First-principles data

bare Ru(0001), reacted AlHMe2 (split into CH4Al (on Ru) and CH3 (on Ru)), coverage 0.99 per nm² by r2SCAN on r2SCAN+rVV10 geometries (remark: other products may be lower) => work function with the adsorbate 4.58 eV
Mo(110)-(2×1)-O (θ = 1/2, 3-fold hollow sites), intact adsorbed SiMe2(NMe2)2, coverage = 0.89/nm2 by r2SCAN on r2SCAN+rVV10 geometries => work function with the adsorbate 3.94 eV
uncovered (111) face of iridium, reacted SiH3 (split into SiH (on Ir) and 2 × H (on Ir)), coverage = 0.98/nm2 by r2SCAN on r2SCAN+rVV10 geometries (remark: other products may be lower) => work function with the adsorbate 5.06 eV
bare TiN(100) surface, intact adsorbed hexafluoroacetylacetone (enol), coverage = 0.86/nm2 by r2SCAN on r2SCAN+rVV10 geometries (remark: at best metastable, as a reacted form is lower) => work function with the adsorbate 4.09 eV
bare RuAl(110) surface, intact adsorbed GaEt3, coverage = 1.00/nm2 by r2SCAN on r2SCAN+rVV10 geometries (remark: partly dissociated, with a bond stretched by over 18%; at best metastable, as a reacted form is lower) => work function with the adsorbate 3.97 eV
uncovered (110) face of tungsten, reacted MoO2Cl2 (split into ClMoO2 (on W) and Cl (on W)), coverage = 0.88/nm2 by r2SCAN on r2SCAN+rVV10 geometries (remark: other products may be lower) => work function with the adsorbate 4.81 eV